Computed values

rubidium copper titanium sulfide (Rb2Cu2TiS4) (space group P42/mcm, tetragonal), In(Ti) defect, 1/4 substitution; DFT-LDA; largest local magnetic moment (spin contribution) 0.089 μ_B
CuBSe2 (space group Pna21, orthorhombic), Te(Se) defect (site 1 of 2), 1/16 substitution; B1WC; calculated largest energy gap near the Fermi level 2.573 eV; calculated electronic gap between occupied and empty levels 2.573 eV
ZrTeS4 (space group P2/m, monoclinic), two-dimensional (2D) nanosheet, 3-layer-thick film; HSE06+D3; calculated direct gap E_g,dir 1.700 eV
Mg3ZnAl3Ge2 (space group P31m), neutral Zn-on-Al antisite, 27-atom cell; r2SCAN+SOC; mean density of states in a window of roughly ±0.4 eV centred on E_F 0.247 states/eV per atom